DFT results

Crystal	Symmetry	System	Method	Remark	Result
InN	-	indium-site zirconium (Zr_{In})	DFT-r2SCAN	-	distance from the Zr atom to its nearest neighbour, N (charge +1) 2.09 Å; displacement of the Zr atom from the lattice site (charge +1) 0.02 Å
surface reaction CH3OH(ads) → CH3O(ads) + H(ads) on Cp-covered Mo(110) (2.3 Cp nm⁻²)	-	cell cross-section 1.75 nm^2	RPBE//rev-vdW-DF2	the barrier may be too high, as the path starts above the reactants' lowest state; any barrier to entering the layer is left out	energy of the transition state relative to the gas-phase reactant 0.56 eV
a-HfO2 (6.7 OH/nm²)	-	(cyclopentadienyl)tris(dimethylamido)hafnium adsorbed on a full inhibitor layer of (dimethylamino)trimethylsilane (bound by SiMe3(NMe2) + H* → SiC3H9* + C2H7N; 2.5 per nm²), simulation cell cross-section 1.19 nm²	transition-state theory on rev-vdW-DF2//r2SCAN+rVV10	not checked against measurements; one patch of a glass that a learned potential made; with estimated vibrations	log10 of the rate constant of molecular desorption in s⁻¹ (150 °C) 11.9
wurtzite ZnO	P63mc	-	RPBE//rev-vdW-DF2	not checked against measurements; has imaginary modes	harmonic free energy of formation at 200 °C (from solid Zn and O2 gas at 1 bar) -1.048 eV/atom; harmonic free energy of formation at 300 °C (from solid Zn and O2 gas at 1 bar) -0.998 eV/atom; harmonic free energy of formation at 400 °C (from solid Zn and O2 gas at 1 bar) -0.948 eV/atom